Simulation summary

- Y$_6$P$_5$ (C2/m): r2SCAN enthalpy of formation -1.71 eV atom⁻¹
- SrGe2 (P-3m1): vdW-DF-cx enthalpy of formation -0.57 eV atom⁻¹